Calculated properties

crystal	symmetry	case	method	remark	result	experiment
La<sub>6</sub>In<sub>2</sub>AlGe	F222, No. 22	-	SevenNet-0 (machine-learned potential)	without LO-TO splitting	top optical phonon 203 cm⁻¹	-
InAu<sub>2</sub>Sb	Pm, No. 6	-	GGA-PBEsol	-	volume 21.4 Å³ per atom	-
MoW<sub>3</sub>S<sub>8</sub>	Imm2, No. 44	-0.5% uniaxial strain along [100]	GFN1-xTB (tight binding)	-	hole mass (harmonic mean over directions) 1.004 m_e	-
Cr2PtCu	P4/mmm	-	HSE12	-	theoretical band gap 0.00 eV	-
Rh<sub>2</sub>CuNiAl<sub>2</sub>	Fmm2, No. 42	-	PET-OMat-S (machine-learned potential)	-	volume 15.6 Å³ per atom	-
La<sub>4</sub>Ga<sub>3</sub>FeO<sub>12</sub>	P-1, No. 2	-	HSE06	-	density 7.069 g/cm³; mean distance to the nearest neighbour 2.066 Å; lattice constant a 5.530 Å; lattice constant b 5.515 Å; lattice constant c 7.801 Å; mean distance from the Fe site to its 6 nearest neighbours 2.009 Å	-
Ta<sub>5</sub>Ru	Cmmm, No. 65	-	r²SCAN	-	longest distance from Ta to its first shell of neighbours 3.332 Å	-
V<sub>2</sub>Pt<sub>2</sub>Se<sub>5</sub>Te<sub>3</sub>	P3m1, No. 156	-	r²SCAN+rVV10	-	net moment 0.21 μB per atom	-
Zn₄SeSTe₂	I-4	-	AM05	-	theoretical band gap 1.48 eV	-
CaPdSi	P21/c	-	GGA-PBEsol	-	elastic Debye temperature 336.2 K	-
La<sub>2</sub>Co<sub>2</sub>Ga	R-3m, No. 166	-	MACE-MPA-0 (machine-learned potential)	-	lowest optical phonon at the zone centre (negative if imaginary) 61.43 cm⁻¹	-
ScAl<sub>5</sub>B<sub>2</sub>N<sub>8</sub>	P3m1, No. 156	-	GGA-PBEsol	-	energy of formation -1.20 eV per atom	-
BC8 Ge	-	-	GGA-PBEsol	-	density of states within about 0.2 eV of the Fermi level 0.242 states/eV per atom	-
Pt6ZnSb	P4/mmm	+2.4% biaxial strain in the (001) plane	TM	-	density of states within about 0.2 eV of the Fermi level 0.584 states/eV per atom	-
In<sub>3</sub>Sb<sub>2</sub>Te	P6<sub>3</sub>/mmc, No. 194	-	PET-MAD-S 1.6 (machine-learned potential)	-	shear modulus (Hill average) 13.89 GPa; Young's modulus (Hill average) 38.08 GPa; elastic constant C11 70.90 GPa; elastic constant C12 40.47 GPa; elastic constant C13 36.23 GPa; elastic constant C33 75.24 GPa	-
LaPtO<sub>4</sub>	P-1, No. 2	-	PET-OMat-S (machine-learned potential)	-	lowest optical phonon at the zone centre (negative if imaginary) 25.30 cm⁻¹	-
Y<sub>2</sub>CrAlO<sub>6</sub>	P4/mmm, No. 123	-	r²SCAN	not the ground state	hole mass (harmonic mean over directions) 1.566 m_e; shear modulus (Hill average) 130.6 GPa; Young's modulus (Hill average) 326.1 GPa; elastic constant C11 387.7 GPa; elastic constant C12 158.4 GPa; elastic constant C13 103.8 GPa	-
MoCo3Si5	P3m1	on the lattice of MoPt3Si5	LDA	doubtful: a control may not isolate what it is meant to, or may not be quite as described	density of states within about 0.2 eV of the Fermi level 0.476 states/eV per atom	-
Cu7Ag2	P-31m	+4.5% shear strain between [0001] and [1-100]	r²SCAN	-	mean distance to the nearest neighbour 2.511 Å; shortest distance from Cu to its first shell of neighbours 2.445 Å; longest distance from Cu to its first shell of neighbours 2.734 Å	-
ZnMgSe<sub>2</sub>	P1, No. 1	-	GGA-PBEsol	-	hole mass (harmonic mean over directions) 0.359 m_e; energy relative to the Pmc21 order 2.830 meV/atom	-
Ag<sub>2</sub>HfWO<sub>6</sub>	R3, No. 146	-	LDA	doubtful: it includes the strain energy of another functional's geometry	energy of formation -2.10 eV per atom	-
PtNi	Pmmn, No. 59	-	GGA-PBEsol	-	longest distance from Pt to its first shell of neighbours 2.740 Å	-
Cd<sub>4</sub>SeSPo<sub>2</sub>	Ama2, No. 40	-	LDA	doubtful: it includes the strain energy of another functional's geometry	energy of formation -0.35 eV per atom	-
MgIn<sub>2</sub>SiSe<sub>6</sub>	R-3, No. 148	-	GGA-PBEsol	-	energy of formation -0.51 eV per atom	-
ZrFeCo	Imma, No. 74	-	GAM	-	density of states within about 0.2 eV of the Fermi level 1.081 states/eV per atom; spin polarisation near the Fermi level -27.24 %; largest spin moment on one atom 2.499 μB	-
Sc<sub>4</sub>ZrS	C2/c, No. 15	at 1 GPa	r²SCAN	-	longest distance from S to its first shell of neighbours 2.536 Å; change in volume -1.406 %	-
Cu<sub>2</sub>CdSiTe<sub>4</sub>	Ama2, No. 40	-	PBEsol+D3(BJ)	-	energy of formation -0.03 eV per atom	-
BaAgCuSe<sub>2</sub>	Cmme, No. 67	-	HSE12+SOC	doubtful: the cell is unstable against strain in DFT	bulk modulus 46 GPa	-
Ge2SeTe	Pmn21	-	r²SCANh	-	theoretical band gap 0.91 eV	-
HgN4H8Cl2	C2/m	-	HSE06	-	energy of formation -0.29 eV per atom	-
SiSb<sub>4</sub>Te<sub>7</sub>	P-3m1, No. 164	-1.2% biaxial strain in the (0001) plane	HSE12s	-	theoretical band gap 0.43 eV	-
beta-WO<sub>3</sub>	Pbcn, No. 60	at 8 GPa	HSE06	-	theoretical band gap 2.96 eV	WO3 (P21/c) at ambient pressure: band gap 2.7 eV (indirect)